First-principles data

HISS predicts that the (110) facet of tetragonal Pt5PdCu4 [No. 123] (d_slab = 7.7 Å) has a calculated band gap of 0.00 eV.
TASK gives rhombohedral Ir4Bi3SbSe4 [No. 146] a calculated band gap of 1.00 eV.